1. clean (0001) facet of α-phase Al2O3, ordered monolayer of the thiol C2H6S (R-SH → RS* + H*, R = ethyl, H* on a surface anion), 2.56 molecules per nm², 1 per cell: rev-vdW-DF2 (remark: this kind of calculation missed its lab check) monolayer thickness d between the uppermost atoms of the uncoated substrate and of the molecules, neglecting H 3.2 angstrom
2. diamond cubic Si, substitutional indium dopant neighboring interstitial silicon (In(Si)–Si(i)), charge 0, spin 1/2, about Cs symmetry, nucleus: Si with 6 Si at 2.46 to 2.80 Å and 1 In at 2.52 Å, part of the defect and with the most spin: r²SCAN on HSE06 geometries (remark: probably depends on the cell's size; the isotropic part lacks core polarization) isotropic HFCC of ²⁹Si -36.9 MHz, A_dip(²⁹Si) (A∥ = A_iso + 2A_dip) -19.0 MHz